Compound, Symmetry, Case, Theory, Remark, Net spin moment of the cell [μB], Largest spin moment on one atom [μB]
Sn3PtS6Se2, P3m1, "Se-site Sb (Sb_Se) (next to 3 Pt), site fraction 1/6", ωB97X, "doubtful: the run may have ended in a false, metastable or unconverged electronic or spin state", 0.500, 0.079